Computed values

Crystal & System & Theory & Remark & Result \\
\hline
reaction Ni(Me-amd)* → Ni* + Me-amd* on Al/Ni-terminated NiAl(110) precovered with 4.3 CN per nm² & 0.94 nm² cell, Me-amd: N,N'-dimethylacetamidinate & rev-vdW-DF2 & the saddle has no imaginary mode on a rigid slab; the layer rearranges into a higher form than its reference, and a lower one may exist; the search may have missed a lower arrangement of the layer & r(Ni···N) of the scissile bond in the transition structure 2.42 angstrom; Q_ads^TS (Bader, net) -0.45 e; ZPE difference between transition state and initial state 0.00 eV \\
the reaction Ni(CH3NC(CH3)NCH2)(Me-amd)* → Ni(Me-amd)* + CH3NC(CH3)NCH2* on Ni/Si-terminated NiSi(111) & Me-amd: N,N'-dimethylacetamidinate & rev-vdW-DF2 & the barrier may be far too high, as the path may not begin at the reactant's lowest pose & r(Ni···N) of the scissile bond in the transition structure 2.99 angstrom; magnitude of the imaginary frequency at the transition state in the rigid-slab approximation 87 1/cm; Q_ads^TS (Bader, net) -2.17 e; ZPE difference between transition state and initial state -0.07 eV \\
the reaction Ni(iPr-amd)* + H* → Ni* + HiPr-amd* on Ni-terminated δ-Ni2Si(100) (axes b < a < c) & HiPr-amd: N,N'-diisopropylacetamidine, iPr-amd: N,N'-diisopropylacetamidinate & rev-vdW-DF2 & the saddle is only one stage's, and another may be higher; DFT didn't follow the whole path & r(Ni···N) of the scissile bond in the transition structure 1.91 angstrom; TS N···H distance (bond formation) 1.50 angstrom; magnitude of the imaginary frequency at the transition state in the rigid-slab approximation 1087 1/cm; Q_ads^TS (Bader, net) -0.17 e; ZPE difference between transition state and initial state -0.03 eV \\
the reaction NiCp(NO)* → Ni(Cp)* + NO* on Si-terminated NiSi2(111) & - & rev-vdW-DF2 & - & r(Ni···N) of the scissile bond in the transition structure 2.25 angstrom; magnitude of the imaginary frequency at the transition state in the rigid-slab approximation 122 1/cm; Q_ads^TS (Bader, net) -1.29 e; ZPE difference between transition state and initial state -0.04 eV \\